Computed values

compound; space group; functional; result
In1 O4 Os1; P21/c, #14; MACE-MPA-0 (machine-learned potential); θD from the mean sound velocity 407.6 K
Ge6 Ta2 W1; C222, #21; PBEsol; θD from the mean sound velocity 422.3 K
Ba1 Cu1 In1; P-6m2, #187; LDA; θD from the mean sound velocity 161.5 K
Mg4 Te5 Zn1; I-4m2, #119; PBEsol; θD from the mean sound velocity 188.7 K
Be1 Li2 Se4 Si1; I-4, #82; PBEsol; θD from the mean sound velocity 280.5 K
Cd1 Mg4 S2 Se3; Imm2, #44; PBEsol; "θD from the mean sound velocity 248.5 K; mh* (harmonic average over directions) 0.603 mₑ"
Ca2 O1 Sb2 Zn2; P63/mmc, #194; PBEsol; θD from the mean sound velocity 287.0 K
Mo1 Nb1 Si6 W1; Fmm2, #42; PBEsol; θD from the mean sound velocity 654.0 K
B2 Ba1 O7 Sb2; R32, #155; PBEsol; θD from the mean sound velocity 309.0 K
Cd2Zn3S2Se3; R3m; PBEsol; θD from the mean sound velocity 247.4 K
Al4 Cd1 Ru3; Pmmm, #47; PBEsol; θD from the mean sound velocity 454.8 K
La1 Pd5 Sn2; I4/mmm, #139; PET-OMAD-S (machine-learned potential); θD from the mean sound velocity 193.0 K